{"compound": "NiPd3Si4", "space_group": "#11", "method": "r2SCAN", "average Bader volume of Ni [Å3]": 12.2, "average Bader volume of Pd [Å3]": 16.8, "average Bader volume of Si [Å3]": 12.5}
{"compound": "Cs3Ta2Ni3S8", "space_group": "#5", "method": "r2SCAN+rVV10", "average Bader volume of Cs [Å3]": 36.9, "average Bader volume of Ni [Å3]": 13.4, "average Bader volume of Ta [Å3]": 14.2, "average Bader volume of S [Å3]": 30.3}
{"compound": "Y11Co4Zn9", "space_group": "Cmmm", "method": "r2SCAN", "average Bader volume of Y [Å3]": 17.0, "average Bader volume of Co [Å3]": 21.9, "average Bader volume of Zn [Å3]": 25.8}
{"compound": "BaGaAsF", "space_group": "#129", "method": "r2SCAN", "average Bader volume of Ba [Å3]": 25.6, "average Bader volume of Ga [Å3]": 18.4, "average Bader volume of As [Å3]": 30.4, "average Bader volume of F [Å3]": 15.5}
{"compound": "TiTaMn2", "space_group": "Fm-3m", "method": "r2SCAN", "average Bader volume of Ti [Å3]": 9.5, "average Bader volume of Ta [Å3]": 15.6, "average Bader volume of Mn [Å3]": 14.7}
{"compound": "Ni2ZrSb", "space_group": "#194", "method": "r2SCAN", "average Bader volume of Ni [Å3]": 14.1, "average Bader volume of Zr [Å3]": 13.8, "average Bader volume of Sb [Å3]": 21.3}
{"compound": "Rh3S8", "space_group": "#148", "method": "r2SCAN", "average Bader volume of Rh [Å3]": 14.2, "average Bader volume of S [Å3]": 17.7}
{"compound": "Ag4MgO6", "space_group": "R-3m", "method": "r2SCAN", "average Bader volume of Ag [Å3]": 19.3, "average Bader volume of Mg [Å3]": 4.6, "average Bader volume of O [Å3]": 14.3}